Calculated properties

RPBE//rev-vdW-DF2 run on Ti(CH3NCH2)(N(CH3)2)2Cp adsorbed on Si-terminated TiSi(210) (axes b < c < a) (remark: the same calculation in rev-vdW-DF2 missed its lab check; some starts fell apart, so it may be short-lived) finished: ΔEf [Ti(s), CH4(g), NH3(g), H2(g) reference] = 13.05 eV
DFT-r2SCAN run on Rh substituting for Zr in amorphous Ni50Zr50, sample mean, one value per site (remark: not checked against measurements; a learned potential made the glass; only 2 sites gave a value) finished: E_sub with μ_Rh and μ_Zr set to the bulk elements = -0.60 eV